First-principles data

Crystal	Symmetry	System	Functional	Remark	Result
freestanding HfO$_2$ membrane with (210) faces and 3 cation layers, derived from the antipolar orthorhombic Pbca polymorph	-	indexed on a 10.0 × 5.2 × 5.0 Å cell, bare	one-shot HSE06 on r2SCAN+rVV10 orbitals and geometries	not checked against measurements	energy of the parent bulk crystal relative to the bulk monoclinic (P21/c) phase 56.9 meV per cation
Mo	Im-3m	free-standing 1.1 nm thick (100) film, 7 atomic layers, with 10.1 F atoms/nm² adsorbed in an ordered layer on the top face, 300 K, current along [001]	PBEsol on rescaled r2SCAN geometries	not checked against measurements	ballistic conductance per unit width G/W 13.5 G₀/nm; ballistic Landauer conductance per cross-sectional area G/A 0.959 ×10¹⁵ S/m²; (G$_{bal}$/A)/(G$_{bal}$/A)_bulk 0.730; fraction of bulk conductivity at the same constant scattering time 0.441
tin–lutetium neutral-atom pair in isolation	-	lowest electronic state found, relative to the separate atoms	scalar-relativistic MP2	not checked against measurements	V(r = 1.1 Å) 172.5 eV; V(r = 1.2 Å) 114.2 eV; V(r = 1.3 Å) 75.78 eV; V(r = 1.4 Å) 50.21 eV; V(r = 1.5 Å) 33.18 eV; V(r = 1.6 Å) 21.82 eV
alpha-cristobalite SiO$_2$ (101) surface carrying 4.9 × 10¹⁴ single silanols/cm²	-	band of the Si-O stretch of OH bonded to Si (mixed with the bend of OH bonded to Si; motion of the slab's own bonds; 5 modes per cell) at the reacting site before the step O-H* + HfCl4 → O-HfCl3* + HCl, 1.6 nm² cell	r2SCAN+rVV10	not checked against measurements	IR intensity per cell with the field normal to the surface 540 km/mol